Calculated properties

Q: What does ωB97M-V//ωB97X-D3(BJ) give for gaseous Se(OH)(OtBu) (name: (tert-butoxo)(hydroxo)selenium)?
A: The Se 4p share of the extra electron's orbital in the relaxed anion is 69 %, the O 2p share of the extra electron's orbital in the relaxed anion is 26 % and the root-mean-square radius of the extra electron's orbital in the relaxed anion is 1.7 Å.